First-principles data

InGa₃As₄ (space group Amm2, No. 38) by mBEEF (remark: doubtful: it includes the strain energy of another functional's geometry) → formation energy -0.3 eV/atom
TiMo₂W₃PtAl (space group P1, No. 1) by r2SCAN+SOC → density of states within about 0.4 eV of the Fermi level 0.831 states/eV per atom, energy of mixing from TiMo5PtAl and TiW5PtAl in the Pmm2 structure 4.885 meV/atom
TeO₂ (tellurium dioxide) (space group Fdd2, No. 43), (010) facet, thickness t = 7.9 Å by HSE06 → surface energy 0.4 J/m2
La₄SnPTe₂ (space group P2/m, No. 10), neutral Te-on-Sn antisite, 32-atom host supercell, chemical potentials taken from the elemental phases by SOGGA (remark: doubtful: it includes the strain energy of another functional's geometry) → formation energy -1.8 eV
Y₂CoAl₄Ge₂, slab cut parallel to the (001) plane, thickness: approx. 10 Å, indexing: ordered cell, substitution: Sc for outermost Y by r2SCAN → work function 3.3 eV
TiNiCuAl (space group Imm2, No. 44) by HSE06 → density of states within about 0.4 eV of the Fermi level 0.356 states/eV per atom
Ag₂HgGeSe₃Te (space group Cm, No. 8) by HSE12 → theoretical band gap 0.6 eV
Sr₂RuRhGe₂ (space group P-4m2, No. 115), neutral Sr vacancy, 24-atom host supercell, chemical potentials taken from the elemental phases by MS-PBEl (remark: doubtful: it includes the strain energy of another functional's geometry) → formation energy 1.7 eV
SrSnO₃ (strontium stannate) (space group P2₁/m, No. 11), O-site P (site 2 of 3), 1 of 18 replaced by HSE06 → theoretical widest gap near the Fermi level 1.713 eV, theoretical gap between filled and empty levels 1.713 eV, net spin moment of the cell 1 μB, largest spin moment on one atom 0.504 μB [experimental value: undoped SrSnO3 (perovskite, Pnma): optical gap 4.06 eV]
MnS (manganese sulfide) (space group I-4m2, No. 119), Mn-site Fe, 1 of 16 replaced by HSE06 → theoretical gap between filled and empty levels 3.212 eV, net spin moment of the cell 1 μB, largest spin moment on one atom 4.440 μB
V₂AlN (space group P6₃/mmc, No. 194) by r2SCAN+D3(BJ) → volume 11 Å³/atom
H₂FePO₅ (space group C2/c, No. 15), O-site N (next to 2 H), 3.33% N-doped by r2SCAN (remark: not the ground state; doubtful: the cell isn't fully relaxed) → theoretical widest gap near the Fermi level 0.618 eV, theoretical gap between filled and empty levels 0.333 eV
MgCr₂O₄ (magnesium chromite) (space group I4₁/amd, No. 141), Cr-site Pt, 1 of 8 replaced by optB88-vdW (remark: doubtful: it includes the strain energy of another functional's geometry) → substitution energy 5.5 eV
Al₄PAsSb₂ (space group R3m, No. 160), neutral Sb-on-P antisite, cell size N_atoms = 32 by r2SCAN → mean outward shift of the defect site's first shell of neighbours 0.176 Å, largest shift of a host atom 0.256 Å
HfMoO₄ (space group I4₁/amd, No. 141), Mo-site Sb, 1 of 4 replaced by HSE06 → theoretical gap between filled and empty levels 0.822 eV, net spin moment of the cell 5 μB, largest spin moment on one atom 1.461 μB
ZnAl₄As₄Se (space group R3m, No. 160) by HSE06 → formation energy -0.7 eV/atom
Pd₂AgSn (space group P4/mmm, No. 123), Pd-site Pt (next to 8 Pd and 4 Sn), 1 of 16 replaced by PBEsol → substitution energy 0.1 eV
wolframite-type ScTaO4 (space group P2/c), Hf substituting for Ta, 1 in 4 by HSE06 → theoretical widest gap near the Fermi level 5.152 eV, net spin moment of the cell 1 μB, largest spin moment on one atom 0.312 μB
Sr4Al2Ge2AsP (space group Pm) by r2SCAN → bulk modulus 38 GPa
CaScTiPt₂ (space group I-4m2, No. 119), (100) facet, thickness t = 10.9 Å by PBEsol → density of states within about 0.2 eV of the Fermi level 1.061 states/eV per atom
SrMg2PtGe (space group I4mm), neutral Ge vacancy, 25-atom cell, from the pure elements by r2SCAN → formation energy 1.6 eV
Nb₂Cr₃Al (space group R-3m, No. 166), neutral Al-on-Nb antisite, 24-atom host supercell, chemical potentials taken from the elemental phases by r2SCAN+rVV10 → formation energy 0.9 eV
Ba₃Sc₂Bi₄ (space group C2/m, No. 12), (010) facet, thickness t = 4.9 Å by PBEsol → ionization potential 3.7 eV
HgSnSe (space group P3m1, No. 156), (11-20) facet, thickness t = 4.1 Å by LDA (remark: doubtful: it includes the strain energy of another functional's geometry) → surface energy 0.4 J/m2
MnVB6 (space group Cm) by WC → density of states within about 0.4 eV of the Fermi level 0.319 states/eV per atom, spin polarisation near the Fermi level 6.78 %, largest spin moment on one atom 0.819 μB
Mg6InGa5 (space group C2/m) by r2SCAN → formation energy -0.1 eV/atom
Zr2Nb2WC5 (space group Cm), Lu substituting for Zr (site 2 of 2), 1 in 6 by HSE12 → density of states within about 0.4 eV of the Fermi level 0.207 states/eV per atom
CsKTeSe (space group P3m1) by PBEsol → electron effective mass 0.29 m_e
Pd₃Se₄ (space group C2/m, No. 12), (001) facet, thickness t = 11.1 Å by r2SCAN+D3(BJ) → work function 5.4 eV
trirutile zinc tantalate by DD-r2SCANH → theoretical widest gap near the Fermi level 5.116 eV, theoretical gap between filled and empty levels 5.116 eV [experimental value: ZnTa2O6 (Pbcn): band gap 4.36 eV]
K₃TaSeTe₃ (space group R3m, No. 160), Te-site Sb, 1 of 12 replaced by HISS → theoretical widest gap near the Fermi level 1.032 eV, theoretical gap between filled and empty levels 0.858 eV, net spin moment of the cell 1 μB, largest spin moment on one atom 0.326 μB
Fe5Co (space group P-3m1), Zn substituting for Fe (site 2 of 5), 10% Zn by PBEsol+SOC → net spin moment of the cell 25.69 μB, largest spin moment on one atom 2.533 μB, largest orbital moment on one atom, in size 0.089 μB